crystal; space group; theory; result; measured
MgZnF4; I-4m2; PBE; magnetization M 0.0 μ_B/atom; -
Ba2Al5; Cmcm; r²SCAN; "maximum atomic magnetic moment μ_max 0.08 μ_B; saturation magnetisation μ_0M_s 0.01 T; abs(P(EF)) 20 %; magnetic energy difference ΔE = E_other − EFM (lowest-energy other order) 7.3 meV per magnetic atom"; -
monoclinic As2O3; No. 9; r2SCAN+D4; "crystal density 4.08 g/cm3; energy relative to competing phases 7 meV per atom"; As2O3 (arsenolite, Fd-3m): density = 3.86 g/cm³ (298 K)
tetragonal Al2BaSi2; No. 139; r2SCAN+rVV10; "crystal density 3.62 g/cm3; energy relative to competing phases 10 meV per atom; cohesive energy 4.24 eV atom⁻¹; density of states at the Fermi level 0.18 per eV per atom"; -